Computed values

According to r²SCAN+U, O₈SnV₃ (P1) (at 300 K) has an a-axis κ_ph within one 100 nm crystallite of 6.5 W/(m K), an intragranular κ_lat along the b axis (grain size 100 nm) of 6.9 W/(m K) and a c-axis κ_ph within one 100 nm crystallite of 5.3 W/(m K). According to DFT-r2SCAN, Aurivillius-phase Bi₂O₉W₂ (Pbcn) (at 600 K) has an a-axis κ_ph within one 100 nm crystallite of 1.0 W/(m K), an intragranular κ_lat along the b axis (grain size 100 nm) of 1.6 W/(m K) and a c-axis κ_ph within one 100 nm crystallite of 1.8 W/(m K). At the r²SCAN+rVV10 level, Ba₆S₂Se₃Te (C2/m) (at 300 K) shows an a-axis κ_ph within one 100 nm crystallite of 1.8 W/(m K), an intragranular κ_lat along the b axis (grain size 100 nm) of 2.3 W/(m K) and a c-axis κ_ph within one 100 nm crystallite of 2.1 W/(m K). At the r²SCAN+U level, NiO₆Si₂Sr (C2/c) (at 300 K) shows an a-axis κ_ph within one 100 nm crystallite of 3.9 W/(m K), an intragranular κ_lat along the b axis (grain size 100 nm) of 3.3 W/(m K) and a c-axis κ_ph within one 100 nm crystallite of 5.6 W/(m K). According to DFT-r2SCAN, Gd₅Lu₃O₁₂ (I2₁2₁2₁) (at 300 K) has an a-axis κ_ph within one 100 nm crystallite of 4.9 W/(m K), an intragranular κ_lat along the b axis (grain size 100 nm) of 5.0 W/(m K) and a c-axis κ_ph within one 100 nm crystallite of 4.8 W/(m K). At the DFT-r2SCAN level, AlLaO₄Sr (I4mm) (at 600 K) shows an a-axis κ_ph within one 100 nm crystallite of 4.0 W/(m K), an intragranular κ_lat along the b axis (grain size 100 nm) of 4.0 W/(m K) and a c-axis κ_ph within one 100 nm crystallite of 2.8 W/(m K). At the DFT-r2SCAN level, BaHgO₂ (R3̄m) (at 300 K) shows an a-axis κ_ph within one 100 nm crystallite of 3.4 W/(m K), an intragranular κ_lat along the b axis (grain size 100 nm) of 3.4 W/(m K) and a c-axis κ_ph within one 100 nm crystallite of 5.9 W/(m K). At the DFT-r2SCAN level, AlCdLa₃S₇ (P6₃) (at 600 K) shows an a-axis κ_ph within one 100 nm crystallite of 0.72 W/(m K), an intragranular κ_lat along the b axis (grain size 100 nm) of 0.72 W/(m K) and a c-axis κ_ph within one 100 nm crystallite of 0.96 W/(m K). At the DFT-r2SCAN level, wurtz-stannite Cu₂FeS₄Si (at 600 K) shows an a-axis κ_ph within one 100 nm crystallite of 1.6 W/(m K), an intragranular κ_lat along the b axis (grain size 100 nm) of 1.6 W/(m K) and a c-axis κ_ph within one 100 nm crystallite of 1.8 W/(m K). At the DFT-r2SCAN level, ZrGe2O6 (P-31m) (at 300 K) shows an a-axis κ_ph within one 100 nm crystallite of 11 W/(m K), an intragranular κ_lat along the b axis (grain size 100 nm) of 11 W/(m K) and a c-axis κ_ph within one 100 nm crystallite of 9.6 W/(m K). According to r²SCAN+U+rVV10, Br₉Cs₃V₂ (P6₃/mmc) (at 300 K) has an a-axis κ_ph within one 100 nm crystallite of 0.37 W/(m K), an intragranular κ_lat along the b axis (grain size 100 nm) of 0.37 W/(m K) and a c-axis κ_ph within one 100 nm crystallite of 0.39 W/(m K). At the r²SCAN+rVV10 level, ordered BaSe₀.₅S₀.₅ (R3̄m) (at 300 K) shows an a-axis κ_ph within one 100 nm crystallite of 3.5 W/(m K), an intragranular κ_lat along the b axis (grain size 100 nm) of 3.5 W/(m K) and a c-axis κ_ph within one 100 nm crystallite of 3.4 W/(m K).